Computed values

According to r²SCAN, Si (0 1 0) (#11) (7.7 Å thick hydrogen-passivated film) has an ionization energy of 5.28 eV.
According to r²SCAN, Cd4MgS3Se2 (11-20) (#160) (film 4.2 angstroms in thickness) has an ionization energy of 6.21 eV.
At the HSE06+D3(BJ) level, a two-dimensional structure of CdSbI (#11) (1L) shows an ionization energy of 5.61 eV.
At the TM level, Al3GaP2Sb2 (0 1 0) (#8) (film 6.2 angstroms in thickness) shows an ionization energy of 5.30 eV.